Simulation summary

Compound; Symmetry; Case; Method; Remark; Total (electronic + ionic) dielectric constant; expt.
tetragonal PoGa2S4; No. 87; -; GGA-PBEsol; -; 13; -
monoclinic Cs3KLi2P2; No. 6; -; r²SCAN; -; 15; -
ZnSiN2; I-42d; -; GGA-PBEsol; -; 10; -
rhombohedral NaRb2TlCl6; No. 148; -; r²SCAN; -; 9; -
SrCa4CdSe6; C2/m; -; GGA-PBEsol; -; 16; -
KNbO3; R-3; -; r2SCAN+D3(BJ); -; 11; KNbO3 (Amm2): static permittivity 700 (293 K, approximate value)
NaLi2AcP2; P-3m1; -3% biaxial strain in the (0001) plane; r²SCAN; -; 22; -
hexagonal RbY2TlTe4; No. 187; -; GGA-PBEsol; -; 16; -
MgY2SiO6; I4/m; on the lattice of MgLa2SiO6; r²SCAN; -; 56; -
tetragonal Tl2TeS4; No. 87; -; GGA-PBEsol; doubtful; 24; -
tetragonal Ca5Se4Te; No. 87; -2% biaxial strain in the (001) plane; r2SCAN+D3(BJ)-ATM; -; 11; -
BaMgOS; P63mc; on the lattice of BaCdOS; r2SCAN+D3(BJ)-ATM; -; 10; -